First-principles data

MgZrZn (P4/nmm)
functional: r²SCAN
formation energy from the elements: -0.14 eV per atom

LaCrH<sub>6</sub> (R-3m)
functional: GGA-PBEsol
remark: not the ground state
Debye temperature Θ<sub>D</sub> from the average sound velocity: 453.9 K

Ba<sub>2</sub>TiSnS<sub>6</sub> (P4mm), biaxially strained by -0.8% in the (001) plane
functional: DFT-LDA
remark: doubtful: it relaxed to a cell whose proportions differ from the given one's by over 8%
electronic density of states near the Fermi level (within about 0.2 eV): 0.298 states/eV per atom
ΔE vs. the undeformed cell: 0.724 meV per atom
mean in-plane stress (negative in compression): -0.644 GPa

cubic SrTiO3 (Pm-3m), +4.5% shear strain between [001] and [110]
functional: HSE06+BSE
median optical transition energy E<sub>med</sub>: 5.856 eV

IrB<sub>2</sub> (iridium diboride) (Pmmn)
functional: optPBE-vdW
electronic density of states near the Fermi level (within about 0.2 eV): 0.286 states/eV per atom

Tl<sub>2</sub>SnCl<sub>6</sub> (thallium hexachlorostannate) (Fm-3m)
functional: WC
calculated band gap: 2.39 eV

ReFe<sub>2</sub>Si<sub>3</sub> (Cmmm), fixed MnFe<sub>2</sub>Si<sub>3</sub> cell
functional: r²SCAN
electronic density of states near the Fermi level (within about 0.2 eV): 0.423 states/eV per atom
DOS spin polarization near E<sub>F</sub>: -27.27 %
highest spin magnetic moment among all atomic sites: 1.946 μB

YRu3AlSb (P-6m2)
functional: revTPSS
calculated band gap: 0.00 eV